r2SCAN meta-GGA predicts that an O atom (bonded to 1 In, 1 Ga and 2 Zn; 3.68 Å from the defect) at interstitial H (charge -1; as a hydroxyl; nearest metals Zn at 2.5 Å, Ga at 2.7 Å, In at 2.9 Å, Ga at 3.3 Å and Ga at 3.6 Å) in amorphous InGaZnO4 of low density (5.24 g/cm³) (remark: not checked against measurements; a learned potential made the glass; metals trap two of the electrons, and in HSE06 such forms are almost never as stable as charge +1; includes a lasting rearrangement of the glass; without the cell's charged background, about 0.2 eV higher per unit of positive charge; with the core hole its sign may differ) has an O 1s binding energy shift in the initial-state approximation, relative to the O mean in the pristine film of -0.06 eV and an O 1s BE shift (initial state only, same atom, defective minus pristine) of -0.03 eV.